Formula  Space group  System  Theory  Nearest-neighbor distance of Pt at the dislocation core [Å]  Löwdin charge on Pt at the dislocation core [e]  Lowest-energy site to core center distance [Å]  Percentage excess in Voronoi volume at its preferred site in the pristine core [%]
Ru  P63/mmc, #194  Pt_Ru at the prismatic ⟨a⟩ edge dislocation, 1/3⟨11-20⟩(1-100) slip system, line direction ξ = [0001], 1 defect per 8.5 Å of line length  GGA-PBEsol  2.62  0.24  1.6  21.2